First-principles data

| Compound | Case | Functional | Remark | Result |
|---|---|---|---|---|
| H2 adsorbed on Ru(0001) precovered with hexafluoroacetylacetonate at 1.9 per nm² | 1.59 nm² cell, hfac: hexafluoroacetylacetonate | rev-vdW-DF2 | this method missed its lab check on clean surfaces | ΔE_ads (negative for stable adsorption) -0.58 eV |
| Hhfac adsorbed on Al/Cu-terminated θ-CuAl2(101) | Hhfac: hexafluoroacetylacetone (enol) | r²SCAN+rVV10//rev-vdW-DF2 | the same calculation in rev-vdW-DF2 missed its lab check | ΔE_ads (negative for stable adsorption) -2.30 eV; formation energy with H2O(g), CH4(g), HF(g) and H2(g) as reference species 8.27 eV |